Computed values

DFT-PBEsol run on BaHf₃O₆ in No. 123 finished: density = 9.444 g/cm³, mean distance to the nearest neighbour = 2.175 Å, lattice constant a = 4.086 Å, lattice constant c = 8.098 Å, mean distance from the Hf site to its first shell of neighbours = 2.403 Å
DFT-r2SCAN run on ZrNbB₄ in No. 191 finished: density = 6.471 g/cm³, mean distance to the nearest neighbour = 2.037 Å, lattice constant a = 3.132 Å, lattice constant c = 6.866 Å, mean distance from the Zr site to its 12 nearest neighbours = 2.533 Å
DFT-PBE run on InHgO in Cmme finished: density = 7.754 g/cm³, mean distance to the nearest neighbour = 2.261 Å, lattice constant a = 6.392 Å, lattice constant b = 6.828 Å, lattice constant c = 6.504 Å, mean distance from the Hg site to its 2 nearest neighbours = 2.099 Å
DFT-PBEsol run on zinc silicon nitride in No. 166 finished: density = 5.890 g/cm³, mean distance to the nearest neighbour = 1.988 Å, lattice constant a = 2.824 Å, lattice constant c = 14.88 Å, mean distance from the Si site to its 6 nearest neighbours = 1.920 Å